Computed values

| Formula | Functional | Remark | Computed band-gap energy [eV] |
|---|---|---|---|
| huntite-type LaFe3B4O12 | HSEsol | not the ground state | 3.36 |